- strontium titanium nitride Sr<sub>4</sub>TiN<sub>4</sub> [P-1]: DFT (r2SCAN) Ti 3d electron count per atom (filled states) 2.5, occupied Ti 3d band centre relative to the VBM -1.77 eV, N 2p electron count per atom (filled states) 4.6, occupied N 2p band centre relative to the VBM -1.34 eV
- LaSbO<sub>2</sub>Se [Cmcm]: DFT (r2SCAN) Sb 5p electron count per atom (filled states) 1.6, occupied Sb 5p band centre relative to the VBM -4.26 eV, O 2p electron count per atom (filled states) 4.9, occupied O 2p band centre relative to the VBM -3.79 eV, Se 4p electron count per atom (filled states) 4.7, occupied Se 4p band centre relative to the VBM -1.03 eV
- La2Au6In [P-3m1]: DFT (r2SCAN) In 5s electron count per atom (filled states) 1.3, E<sub>F</sub>-referenced center of mass of the occupied In 5s partial DOS -6.05 eV, In 5p electron count per atom (filled states) 2.4, E<sub>F</sub>-referenced center of mass of the occupied In 5p partial DOS -3.06 eV
- CrF<sub>3</sub>·2H<sub>2</sub>O [P2<sub>1</sub>/c]: r²SCAN+U+rVV10 Cr 3d electron count per atom (filled states) 3.9, occupied Cr 3d band centre relative to the VBM -1.95 eV, O 2p electron count per atom (filled states) 5.0, occupied O 2p band centre relative to the VBM -4.40 eV, H 1s electron count per atom (filled states) 0.3, occupied H 1s band centre relative to the VBM -7.25 eV
- potassium lanthanum neptunium sulfide K<sub>3</sub>La<sub>2</sub>NpS<sub>6</sub> [C2/m]: r²SCAN+rVV10 K 3p electron count per atom (filled states) 6.0, occupied K 3p band centre relative to the VBM -14.01 eV, La 5d electron count per atom (filled states) 1.7, La 4f electron count per atom (filled states) 0.2, occupied La 4f band centre relative to the VBM -2.18 eV, Np 6d electron count per atom (filled states) 1.9
- KNaReCl6 [P-31c]: r²SCAN+rVV10 K 3p electron count per atom (filled states) 6.0, occupied K 3p band centre relative to the VBM -12.37 eV, Re 5d electron count per atom (filled states) 4.9, occupied Re 5d band centre relative to the VBM -2.97 eV, Cl 3p electron count per atom (filled states) 5.5, occupied Cl 3p band centre relative to the VBM -2.67 eV
- NiAuBi4 [C2/c]: r²SCAN+rVV10 Ni 3d electron count per atom (filled states) 8.9, E<sub>F</sub>-referenced center of mass of the occupied Ni 3d partial DOS -2.06 eV, Au 5d electron count per atom (filled states) 9.7, E<sub>F</sub>-referenced center of mass of the occupied Au 5d partial DOS -4.68 eV, Bi 6s electron count per atom (filled states) 1.9, E<sub>F</sub>-referenced center of mass of the occupied Bi 6s partial DOS -11.07 eV
- Mg<sub>2</sub>Ta<sub>2</sub>FeCoIr<sub>2</sub> [P-4m2]: DFT (r2SCAN) Ir 5d electron count per atom (filled states) 8.1, E<sub>F</sub>-referenced center of mass of the occupied Ir 5d partial DOS -3.47 eV
- La2TiPd9 [P4/mmm]: DFT (r2SCAN) La 5d electron count per atom (filled states) 2.2, E<sub>F</sub>-referenced center of mass of the occupied La 5d partial DOS -3.06 eV, La 4f electron count per atom (filled states) 0.3, E<sub>F</sub>-referenced center of mass of the occupied La 4f partial DOS -2.62 eV, Ti 3d electron count per atom (filled states) 2.6, E<sub>F</sub>-referenced center of mass of the occupied Ti 3d partial DOS -2.65 eV
- intermetallic ZrRuRhPt [Pmmm]: DFT (r2SCAN) Pt 5d electron count per atom (filled states) 8.8, E<sub>F</sub>-referenced center of mass of the occupied Pt 5d partial DOS -3.86 eV
- intermetallic Fe<sub>3</sub>CoPt<sub>4</sub> [Pmma]: DFT (r2SCAN) Fe 3d electron count per atom (filled states) 6.5, E<sub>F</sub>-referenced center of mass of the occupied Fe 3d partial DOS -3.39 eV, Co 3d electron count per atom (filled states) 7.7, E<sub>F</sub>-referenced center of mass of the occupied Co 3d partial DOS -2.54 eV, Pt 5d electron count per atom (filled states) 9.0, E<sub>F</sub>-referenced center of mass of the occupied Pt 5d partial DOS -3.73 eV
- K<sub>3</sub>NaO(NO<sub>2</sub>)<sub>2</sub> [Immm]: DFT (r2SCAN) K 3p electron count per atom (filled states) 6.0, occupied K 3p band centre relative to the VBM -13.81 eV, N 2p electron count per atom (filled states) 2.5, occupied N 2p band centre relative to the VBM -8.26 eV, O 2p electron count per atom (filled states) 4.4, occupied O 2p band centre relative to the VBM -4.23 eV
- cadmium manganese chromium sulfide CdMnCr<sub>4</sub>S<sub>8</sub> [F-43m]: DFT (r2SCAN) Cd 4d electron count per atom (filled states) 10, occupied Cd 4d band centre relative to the VBM -8.35 eV, Mn 3d electron count per atom (filled states) 5.3, occupied Mn 3d band centre relative to the VBM -2.61 eV, Cr 3d electron count per atom (filled states) 4.7, occupied Cr 3d band centre relative to the VBM -2.19 eV
- hafnium zirconium bismuth arsenide HfZrBiAs [P-6m2]: DFT (r2SCAN) Hf 5d electron count per atom (filled states) 3.1, E<sub>F</sub>-referenced center of mass of the occupied Hf 5d partial DOS -2.86 eV, Zr 4d electron count per atom (filled states) 3.2, E<sub>F</sub>-referenced center of mass of the occupied Zr 4d partial DOS -2.53 eV, Bi 6s electron count per atom (filled states) 1.6, E<sub>F</sub>-referenced center of mass of the occupied Bi 6s partial DOS -11.33 eV
- potassium lithium gallium fluoride K<sub>2</sub>LiGa<sub>3</sub>F<sub>12</sub> [R-3m]: DFT (r2SCAN) F 2p electron count per atom (filled states) 5.7, occupied F 2p band centre relative to the VBM -1.57 eV
- intermetallic La<sub>2</sub>Pd<sub>3</sub>ZnSn<sub>4</sub> [P-4m2]: DFT (r2SCAN) Zn 3d electron count per atom (filled states) 9.9, E<sub>F</sub>-referenced center of mass of the occupied Zn 3d partial DOS -7.61 eV, Sn 5s electron count per atom (filled states) 1.4, E<sub>F</sub>-referenced center of mass of the occupied Sn 5s partial DOS -7.72 eV, Sn 5p electron count per atom (filled states) 2.9, E<sub>F</sub>-referenced center of mass of the occupied Sn 5p partial DOS -2.88 eV
- Gd<sub>2</sub>B<sub>3</sub>C<sub>2</sub> [Cmmm]: DFT (r2SCAN) C 2p electron count per atom (filled states) 3.4, E<sub>F</sub>-referenced center of mass of the occupied C 2p partial DOS -4.59 eV
- Y2RuAg [P4/mmm]: DFT (r2SCAN) Y 4d electron count per atom (filled states) 2.1, E<sub>F</sub>-referenced center of mass of the occupied Y 4d partial DOS -1.90 eV, Ru 4d electron count per atom (filled states) 7.5, E<sub>F</sub>-referenced center of mass of the occupied Ru 4d partial DOS -1.54 eV, Ag 4d electron count per atom (filled states) 9.7, E<sub>F</sub>-referenced center of mass of the occupied Ag 4d partial DOS -5.54 eV
- K<sub>2</sub>RuONI<sub>5</sub> [Pnma]: r²SCAN+rVV10 N 2p electron count per atom (filled states) 2.7, occupied N 2p band centre relative to the VBM -8.19 eV, I 5p electron count per atom (filled states) 5.4, occupied I 5p band centre relative to the VBM -1.53 eV
- rubidium potassium ruthenium chloride RbKRuCl<sub>6</sub> [P312]: r²SCAN+rVV10 Cl 3p electron count per atom (filled states) 5.5, occupied Cl 3p band centre relative to the VBM -2.54 eV
- C<sub>13</sub>H<sub>11</sub>N<sub>7</sub>O<sub>3</sub> [P2/c]: r²SCAN+rVV10 N 2p electron count per atom (filled states) 3.6, occupied N 2p band centre relative to the VBM -4.83 eV
- C<sub>12</sub>H<sub>12</sub>N<sub>4</sub> [C2/c]: r²SCAN+rVV10 C 2p electron count per atom (filled states) 2.8, occupied C 2p band centre relative to the VBM -5.49 eV, H 1s electron count per atom (filled states) 0.6, occupied H 1s band centre relative to the VBM -6.89 eV, N 2p electron count per atom (filled states) 3.6, occupied N 2p band centre relative to the VBM -5.53 eV
- intermetallic Y<sub>2</sub>Ir<sub>4</sub>GaSn<sub>3</sub> [P-4m2]: DFT (r2SCAN) Y 4d electron count per atom (filled states) 1.9, E<sub>F</sub>-referenced center of mass of the occupied Y 4d partial DOS -2.56 eV, Ir 5d electron count per atom (filled states) 8.2, E<sub>F</sub>-referenced center of mass of the occupied Ir 5d partial DOS -2.66 eV, Ga 4s electron count per atom (filled states) 1.2, E<sub>F</sub>-referenced center of mass of the occupied Ga 4s partial DOS -6.89 eV
- Cs<sub>3</sub>Pb<sub>2</sub>I<sub>2</sub>Cl<sub>5</sub> [I4/mmm]: r²SCAN+rVV10 Cs 5p electron count per atom (filled states) 6.0, occupied Cs 5p band centre relative to the VBM -7.82 eV, Pb 6s electron count per atom (filled states) 1.9, occupied Pb 6s band centre relative to the VBM -6.71 eV, Pb 6p electron count per atom (filled states) 1.4, I 5p electron count per atom (filled states) 5.6